CuInSn [P42/mmc] was studied in vdW-DF3-opt1 (remark: doubtful: it includes the strain energy of another functional's geometry), where its E_form equals 0.0 eV/atom. Within PET-OMAD-S (machine-learned potential), AgCdY2 [Fm-3m] is found to have an E_form of -0.4 eV/atom. Ag3Cu2Mg3 [P-62m] was studied in AM05, where its E_form equals -0.1 eV/atom. Within DFT (r2SCAN), AlCoIrTa [R3m] is found to have an E_form of -0.7 eV/atom. Within hybrid DFT (HSE06), Zr4NiCu3 [P4/mmm] is found to have an E_form of -0.1 eV/atom. CdPSb3Si2Zn [P1] was studied in r²SCAN+SOC, where its E_form equals -0.1 eV/atom. Sn4Pb [I4/m] was studied in PET-OMat-S (machine-learned potential), where its E_form equals 0.0 eV/atom. Within DFT (LDA), tetragonal KN3 [I4/mcm] (remark: doubtful: it includes the strain energy of another functional's geometry) is found to have an E_form of -0.4 eV/atom. Measurements on it find a formation enthalpy of -0.33 kcal/mol, or -0.00358 eV/atom. Within DFT (r2SCAN), Mg5Sn3Se8 [R-3m] is found to have an E_form of -1.0 eV/atom. Within TM, Al2As4B3Sb [R3m] is found to have an E_form of 0.1 eV/atom. Within DFT (LDA), ordered Hg0.5Cd0.5Se [Pmc21] (remark: doubtful: it includes the strain energy of another functional's geometry) is found to have an E_form of -0.3 eV/atom. Within DFT (r2SCAN), F4H4MgSrZn2 [Cmmm] is found to have an E_form of -1.7 eV/atom.